Task: estimate the LAK on r²SCAN geometries result for Li-doped CdTe (F-43m, 9.0×10²⁰ cm⁻³, 6.25% of Cd sites substituted) (periodic array of neutral dopants, at the undoped r2SCAN+rVV10 lattice, no spin-orbit coupling) (remark: the same calculation in HSE06 missed its lab check).
Answer: rise of the absorption edge 0.488 eV, optical effective mass of the holes 0.677 m_e and unscreened plasma energy 1.36 eV

Q: What does TASK on r²SCAN geometries give for In$_{2}$O$_{3}$:Sb (Ia-3, [Sb] = 9.5×10²⁰ cm⁻³, 3.12% of In sites) (periodic array of neutral dopants, site beside 6 O, at the undoped r2SCAN lattice, site symmetry -3, no spin-orbit coupling) (remark: the same calculation in HSE06 missed its lab check; another form is close in energy, and other methods may prefer it)?
A: The rise of the absorption edge (undoped host with as many electrons in rigid bands) is 1.623 eV, the optical effective mass (undoped host with as many electrons in rigid bands) is 0.461 m_e and the unscreened plasma energy (undoped host with as many electrons in rigid bands) is 2.39 eV.

Q: What does TASK on r²SCAN geometries give for InGaZnO$_{4}$ (R3m) containing 1.4×10²¹ cm⁻³ of Ge_Zn defects (11.1% of Zn sites) (crystal with Ga and Zn in separate layers, periodic array of neutral dopants, at the undoped r2SCAN lattice, site symmetry m, no spin-orbit coupling) (remark: the same calculation in HSE06 missed its lab check)?
A: The rise of the absorption edge (undoped host with as many electrons in rigid bands) is 1.798 eV, the optical effective mass (undoped host with as many electrons in rigid bands) is 0.639 m_e and the unscreened plasma energy (undoped host with as many electrons in rigid bands) is 2.43 eV.

Task: estimate the r²SCAN result for Mn-doped InP (F-43m, 6.1×10²⁰ cm⁻³, 3.12% of In sites substituted) (periodic array of neutral dopants, at the undoped r2SCAN+rVV10 lattice, site symmetry -43m, no spin-orbit coupling) (remark: the same calculation in HSE06 missed its lab check).
Answer: rise of the absorption edge 0.143 eV